r2SCAN+D3(BJ) predicts that CBr4 (tetrabromomethane) (C2/c, monoclinic) (under 8 GPa) has an electron effective mass of 1.28 electron masses.
DFT (PBEsol) gives IrCo2PtAl4 intermetallic (R-3m, rhombohedral) a volume of 12.7 Å³ per atom.
GW (G₀W₀@r2SCAN) gives the scandium aluminum gallium nitride Sc3Al2Ga2N7 (R3m, rhombohedral) a calculated smallest direct gap of 3.178 eV.
DFT (PBEsol) gives the tantalum niobium nitride TaNbN (Cm, monoclinic) a formation energy of -1.09 eV per atom.
PET-OMat-S (machine-learned potential) predicts that Ru2CoAgAl6 (Amm2) (remark: without LO-TO splitting) has a highest zone-center phonon of 407 cm⁻¹.
PET-OMAD-S (machine-learned potential) predicts that IrPt intermetallic (R-3m, rhombohedral) has a formation energy of 0.06 eV per atom.
DFT (PBEsol) predicts that the gold indium antimonide Au4In3Sb (Pmmm, orthorhombic) (remark: doubtful: it relaxed to a cell whose proportions differ from the given one's by over 8%) has a calculated band gap of 0.00 eV.
r2SCAN meta-GGA predicts that CaMgTl2Al (I-4m2) has a volume of 25.5 Å³ per atom.
HSE06 hybrid DFT predicts that the copper zirconium nitride CuZrN2 (P3m1, trigonal) has a formation energy of -0.47 eV per atom.
Experimentally, Bi2O3 (α, monoclinic, P21/c) has a band gap of 2.8 eV. GW (G₀W₀@r2SCAN) gives ε-bismuth sesquioxide (Pccn, orthorhombic) a calculated band gap of 3.28 eV.
DFT (PBEsol) gives Cd2MgCaBa2Sb2As2 (Cm, monoclinic) a formation energy of -0.80 eV per atom.
r2SCAN meta-GGA predicts that tetragonal zircon BiVO4 (I41/amd) (-1.2% biaxial strain in the (001) plane) has an electron effective mass of 1.18 electron masses.
PET-OMat-S (machine-learned potential) gives MoTi2HfC2N2 (C2, monoclinic) (ordered, space group C2) a bulk modulus of 247 GPa.
r2SCAN meta-GGA gives the strontium copper fluoride SrCu6F8 (R-3, rhombohedral) a volume of 12.4 Å³ per atom.
r2SCAN meta-GGA gives CaYPt2Ga intermetallic (Imm2, orthorhombic) a density of 9.400 g/cm³, a mean distance to the nearest neighbour of 2.745 Å, a lattice constant a of 4.260 Å, a lattice constant b of 5.650 Å, a lattice constant c of 8.644 Å and a mean distance from the Pt site to its 10 nearest neighbours of 2.901 Å.
HSE06 hybrid DFT predicts that the titanium cobalt iridium phosphide Ti4Co3IrP4 (P-43m, cubic) has a calculated band gap of 1.58 eV.